At the PBEsol ΔSCF on r2SCAN+rVV10 geometries level, a surface Ti atom (bonded to 8 Si, and to N of the adsorbate; 0.1 Å above the adsorbate-free surface's top heavy atom; one of 2 alike) beside intact adsorbed Hf(NMe2)4 on bare, unpassivated (001) surface of the C54 polymorph of TiSi₂ (coverage 0.64 per nm²) (remark: its lab check passed, but had no case like this; the thin slab distorts; the surface is metastable, as it has a lower form) shows a core-level Ti 2p3/2 binding-energy shift (relative to the substrate's own line) of 0.77 eV. At the r2SCAN ΔSCF on r2SCAN+rVV10 geometries level, a surface Ti atom (bonded to 5 N, and to F of the adsorbate; level with the adsorbate-free surface's top heavy atom; Ti-N 2.08 to 2.18 Å, Ti-adsorbate F 2.07 Å; one of 2 alike) beside intact adsorbed WF6 on bare TiN(100) (coverage 0.86 per nm²) (remark: its lab check passed, but had no case like this) shows a core-level Ti 2p3/2 binding-energy shift (relative to the substrate's own line) of 0.13 eV, an initial-state part of the Ti 2p3/2 shift (relative to the substrate's own line) of 0.10 eV and a final-state (screening) part of the Ti 2p3/2 shift (relative to the substrate's own line) of 0.03 eV.